Task: estimate the HSE06 result for the (001) face of HgP2 in P43212 (9.8 Å film).
Answer: ionization potential 5.1 eV

Task: estimate the r2SCAN result for the (010) surface of BaCaO2 in Pnma (3.7 Å film).
Answer: ionization potential 2.4 eV

Task: estimate the optB88-vdW result for a film, in (001) orientation, of KHgSe (about 7 Å thick (on the ordered crystal's own axes), with Cs for the outermost K).
Answer: ionization potential 2.3 eV

Q: What does HISS give for the (101) face of ScCuOS in P4/nmm (13.2 Å film)?
A: The ionization potential is 5.4 eV.